When WC-type tantalum arsenide (under biaxial strain of +3% in the (0001) plane, other dimensions fixed) is calculated with optB88-vdW, the average DOS within approximately ±0.2 eV of the Fermi level is 0.177 states/eV per atom, the avg. Fermi velocity vF is 3.527 10⁵ m/s, the E(ε) − E(0) is 31.37 meV/atom and the mean in-plane stress σ∥ (positive = tensile) is 8.756 GPa.
When Ta2MoC3 (I4/mmm) is calculated with DFT (PBEsol), the average DOS within approximately ±0.2 eV of the Fermi level is 0.373 states/eV per atom.
We ran r2SCAN meta-GGA on cubic Ti4C3N (Pm-3m) and found that its average DOS within approximately ±0.2 eV of the Fermi level is 0.202 states/eV per atom, its arithmetic mean of the Voigt and Reuss shear moduli is 209.2 GPa, its Young's modulus (Voigt–Reuss–Hill average) is 500.2 GPa, its C11 is 554.9 GPa, its C12 is 133.3 GPa and its C44 is 208.2 GPa.
When rhombohedral Sc2GeTe4 (R3m) (+4.5% [1-100]/[0001] shear strain) is calculated with DFT-LDA, the average DOS within approximately ±0.2 eV of the Fermi level is 0.232 states/eV per atom, the E(ε) − E(0) is 3.902 meV/atom and the tangential stress is 1.031 GPa.